Calculated properties

gaseous ZrCl(OH)2, name: chlorodihydroxozirconium / binary-encounter-Bethe (BEB) theory on G0W0 levels//ωB97X-D3(BJ) (remark: not checked against measurements) / electron-impact TICS at 8 eV 0.164 Å² / electron-impact TICS at 10 eV 0.492 Å² / electron-impact TICS at 12 eV 0.886 Å² / electron-impact TICS at 15 eV 2.66 Å² / electron-impact TICS at 20 eV 5.42 Å² / electron-impact TICS at 30 eV 8.98 Å²
one nitrogen atom introduced into the amorphous Ta50N32O18 structure, single model, ground-state site, Ta neighbours (2.12, 2.16, 2.17, 2.23, 2.35 Å), ZPE not included / r2SCAN (remark: not checked against measurements; a most stable site has a host atom moved to another place, and a lower one may have been missed; a learned potential made the glass) / solution energy Es per dissolved atom at the energetically preferred site, from N2 gas -2.27 eV
wurtzite ZnO (space group P63mc), Re on Zn's site, charge +2, spin 3/2, about Cs symmetry, nucleus: O with 1 Re at 1.92 Å and 3 Zn at 2.03 to 2.15 Å, 1.92 Å from the atom with the most spin / PBEsol on HSE06 geometries (remark: another electronic state than HSE06's) / a_iso(¹⁷O) -1.80 MHz / electron–nuclear dipolar coupling constant T for ¹⁷O (A∥ = A_iso + 2T) -4.05 MHz / ¹⁷O NQCC 2.66 MHz / spin-up minus spin-down electron count in the atom's Voronoi cell 0.121 electrons
monoclinic ZrO2 (space group P2_1/c), Si_{Zr}–O_{i} complex, charge -1, spin 1/2, about C1 symmetry, nucleus: Zr with 7 O at 2.08 to 2.21 Å, 3.28 Å from the atom with the most spin / r²SCAN on HSE06 geometries (remark: this charge is never the stable one) / ⁹¹Zr quadrupole coupling constant CQ 32.3 MHz / spin-up minus spin-down electron count in the atom's Voronoi cell 0.000 electrons